When a vacancy–Ge defect pair (V_N–Ge_Al) in wurtzite AlN (space group P6₃mc, hexagonal) (total magnetic moment 1 μB for q = +1 and 0 μB for q = 0) is calculated with r2SCAN, the mass-weighted displacement ΔQ between the charge states (+1/0) is 1.68 amu^½ Å and the largest displacement of an atom between the charge states (+1/0) is 0.14 Å. When gaseous Si(CH2Ph)Cl3 (name: (benzyl)trichlorosilane) is calculated with G0W0@ωB97X-D3(BJ)//ωB97X-D3(BJ), the binding energy of occupied level 1 (counted from the highest, with levels of like energy grouped) is 9.0 eV, the binding energy of occupied level 2 (counted from the highest, with levels of like energy grouped) is 9.3 eV, the binding energy of occupied level 3 (counted from the highest, with levels of like energy grouped) is 11.7 eV, the binding energy of occupied level 4 (counted from the highest, with levels of like energy grouped) is 11.7 eV, the binding energy of occupied level 5 (counted from the highest, with levels of like energy grouped) is 12.0 eV and the binding energy of occupied level 6 (counted from the highest, with levels of like energy grouped) is 12.4 eV. We ran r2SCAN on a B interstitial in intermetallic Mo₃Al (space group Pm3̄n, cubic) (in equilibrium with B₂H₆ and H₂ at 1 bar each, compound phases excluded) (remark: not checked against measurements) and found that its log10 of the solubility in B atoms per host atom (100 °C) is -27.0, its log10 of the solubility in B atoms per host atom (400 °C) is -12.4 and its log10 of the solubility in B atoms per host atom (800 °C) is -5.5. We ran HSE06 on a Fe–B defect pair (Fe_Ga–B_Ga) in wurtzite GaN (charge 0, spin 5/2, about C1 symmetry, nucleus: Ga with 4 N at 1.94 to 1.95 Å, 3.17 Å from the atom with the most spin) (remark: the isotropic part lacks core polarization) and found that its isotropic ⁶⁹Ga hyperfine coupling a is 6.24 MHz and its axial ⁶⁹Ga hyperfine coupling b (A∥ = a + 2b) is 1.04 MHz. We ran r²SCAN+rVV10 on a free-standing (100) film of 6 cation layers cut from antipolar orthorhombic (Pbca) HfO2 (indexed on a 10.0 × 5.2 × 5.0 Å cell, at -3% biaxial strain, bare) (remark: not checked against measurements; it may have no barrier to the lower form; only metastable) and found that its effective coordination number in cation layer 1 (counted from the face with the higher vacuum level) is 4.9, its effective coordination number in cation layer 2 (counted from the face with the higher vacuum level) is 5.7, its effective coordination number in cation layer 3 (counted from the face with the higher vacuum level) is 6.9, its effective coordination number in cation layer 4 (counted from the face with the higher vacuum level) is 6.9, its effective coordination number in cation layer 5 (counted from the face with the higher vacuum level) is 6.0 and its effective coordination number in cation layer 6 (counted from the face with the higher vacuum level) is 5.1. We ran HSE06 on r²SCAN geometries on Cu on Al's site at the As core of the 90° Shockley partial in AlAs (space group F-43m) (Burgers vector 1/6⟨112⟩, line along ⟨110⟩, glide plane (111), core structure: glide set, with the double-period reconstruction, one defect per 16.1 Å of line) (remark: the same calculation in r2SCAN missed its lab check in Si; includes the potential of a charged line, which depends on the cell) and found that its binding energy to the dislocation (positive if they attract, Fermi level at mid-gap, charge -2 at the core and -1 in the bulk) is 1.40 eV, its binding energy to the dislocation (positive if they attract, charge -1) is 0.15 eV and its binding energy to the dislocation (positive if they attract, charge -2) is 1.40 eV. When a N–F defect pair (N_O–F_O) in B1 MgO (charge +1, spin 1/2, about C2 symmetry, nucleus: Mg with 5 O at 2.05 to 2.11 Å and 1 N at 2.17 Å, 2.17 Å from the atom with the most spin, mean of 2 alike) is calculated with DD-PBE0 on HSE06 geometries, the quadrupole coupling eQVzz/h of ²⁵Mg is 2.36 MHz and the net spin on the atom (in its Voronoi cell) is 0.035 electrons. When the band of the rock of CH3 bonded to Si (mixed with the antisymmetric Si-C stretch of CH3 bonded to Si; the 2nd highest in wavenumber of 3 such; 2 modes per cell) at the reacting site before the step O-SiMe3* + [AlMe2(OiPr)]2 → O-Al2Me3(OiPr)2* + SiMe4 (earlier: SiMe3(NMe2) binds at O-H and loses NMe2 as HNMe2) on hydroxylated (101) face of α-cristobalite SiO₂ with 4.9 OH nm⁻² present as single silanols (cell covering 1.6 square nanometres) is calculated with PBEsol (remark: not checked against measurements), the infrared intensity (per cell, field normal to the surface) is 0.2 km/mol. When an O atom (bonded to 1 Ga and 3 Zn; 3.14 Å from the defect) at an O vacancy holding two H (charge +2; as one H on metal and a hydroxyl; the missing O was bonded to 4 Zn; nearest metals Zn at 1.9 Å, Zn at 1.9 Å, Zn at 2.3 Å, Zn at 2.9 Å and Zn at 3.1 Å) in amorphous Ga-Zn oxide (Ga:Zn = 1:5) is calculated with HSE06 on r²SCAN geometries (remark: such values missed their lab check; a learned potential made the glass), the quadrupole coupling C_Q of ¹⁷O is -3.54 MHz. We ran r2SCAN on monoclinic (P21/c) Hf₀.₅Zr₀.₅O₂ with Ga on 3.12% of cation sites and F on 1.56% of anion sites (fully relaxed, single Zr₁₆Hf₁₅GaO₆₃F SQS) and found that its mean static permittivity (at fixed strain) is 18.6, its lowest principal static permittivity (at fixed strain) is 15.4, its middle principal static permittivity (at fixed strain) is 19.5 and its highest principal static permittivity (at fixed strain) is 20.9. We ran HSE06 on Mo on the Al site in α-Al₂O₃ (charge -1, spin 1, about C3 symmetry, nucleus: Al with 6 O at 1.88 to 2.00 Å, 2.53 Å from the atom with the most spin) (remark: the isotropic part lacks core polarization) and found that its principal ²⁷Al hyperfine value (smallest in size) is -9.66 MHz, its principal ²⁷Al hyperfine value (middle in size) is -10.8 MHz and its principal ²⁷Al hyperfine value (largest in size) is -10.8 MHz. We ran r²SCAN on HSE06 geometries on an Y–Ti defect pair (Y_Hf–Ti_Hf) in hafnon (HfSiO₄) (charge 0, spin 1/2, about C1 symmetry, nucleus: O with 1 Si at 1.67 Å, 1 Ti at 2.18 Å and 1 Y at 2.33 Å, with the most spin) (remark: in a test radical the isotropic part was over 25% off the all-electron value) and found that its isotropic ¹⁷O hyperfine coupling a is -86.5 MHz and its axial ¹⁷O hyperfine coupling b (A∥ = a + 2b) is -75.6 MHz. We ran rev-vdW-DF2 on HCOOH* → COOH* + H* on ethylbenzene-precovered Mo(321) (1.2 molecules/nm²) (1.67 nm² cell, PhEt: ethylbenzene) (remark: this method missed its lab check on clean surfaces' barriers) and found that its activation barrier from the adsorbed reactant is 0.37 eV and its reverse activation barrier from the separately adsorbed products is 0.99 eV. When potassium impurity atoms dissolved in nickel silicide (NiSi) (space group Pnma, orthorhombic) (element-rich limits at μ_i = μ_i(pure element) or where a vacancy formation energy reaches zero, other compounds neglected) is calculated with optB86b-vdW on r²SCAN geometries (remark: the same calculation in r2SCAN missed its lab check; this route is in doubt), the equilibrium activation energy of diffusion by Si vacancies, from its most stable site (Ni-rich) is 1.01 eV and the equilibrium activation energy of diffusion by Si vacancies, from its most stable site (Si-rich) is 2.00 eV. We ran HISS on Ag on the Ga site in 3C-GaP (total magnetic moment 2 μB for q = 0 and 1 μB for q = -1) (remark: the spin is unsure; such values missed their lab check) and found that its vertical emission energy if radiative (electron capture at charge 0) is 1.81 eV, its vertical photoionization energy (electron release from charge -1) is 2.12 eV, its vertical emission energy if radiative (hole capture at charge -1) is 0.42 eV and its vertical photoionization energy (hole release from charge 0) is 0.73 eV. When an ordered monolayer of the carboxylic acid C7H6O2 (R-COOH → RCOO* + ½ H2, R = phenyl) on clean Ir(111) single-crystal surface (areal density 4.49 nm⁻², 2-molecule supercell) is calculated with optB88-vdW on rev-vdW-DF2 geometries (remark: not checked against measurements; noisy by about 0.05 eV), the work function of the uncoated surface is 5.78 eV.